* tetragonal CoPtPdNi5 in P4/mmm: PET-OMat-S (machine-learned potential) bulk modulus 199 GPa